Computed values

Calculations on LaGeNO₂ (Pmma) with MACE-MPA-0 (machine-learned potential) yield an energy of formation of -1.9 eV/atom.
With DFT (PBEsol), we obtain for Mg₂InGa₃O₈ (R3̄m) (+1.6% biaxial strain in the (0001) plane) a strain normal to the (0001) plane of -1.008 %.
Calculations on Mg₂SnPCl₃ (P4/mmm) with SevenNet-l3i5 (machine-learned potential) (remark: without LO-TO splitting) yield a top optical phonon of 268 cm-1.
Calculations on IrCu₂Al₃ (Fmm2) (at 6 GPa) with r2SCAN meta-GGA yield a lattice constant a of 4.561 Å, a lattice constant b of 8.218 Å, a lattice constant c of 8.457 Å, a density of 8.386 g/cm³, a mean distance to the nearest neighbour of 2.393 Å and a shortest distance from Cu to its first shell of neighbours of 2.281 Å.